DFT results

r2SCAN+rVV10 run on O2 on α-quartz SiO2(0001) with 9.7 geminal silanols per nm², intact molecule, surface coverage 0.70 nm^-2 (remark: this method missed its lab check) finished: E_ads (negative for stable adsorption) = -0.16 eV